Measurements on TlGaTe2 (I4/mcm) find a = 8.43, c = 6.858 Å (TlSe type, 298 K, X-ray powder diffraction). Calculations on TlGaTe₂ (No. 140) with PBE0 yield an a-axis length of 8.582 Å and a unit-cell parameter c of 6.888 Å.